Calculated properties

When RuO4/fluorinated w-ZnO(10-10) (11.9 F nm⁻²) (adsorbed as the whole molecule, 0.75 per square nanometre) is calculated with r²SCAN+rVV10 (remark: the surface is metastable, as it has a lower form), the shortest bond from adsorbate O to surface Zn is 2.13 Å and the largest change in Ru-O bond length on adsorption is 0.033 Å.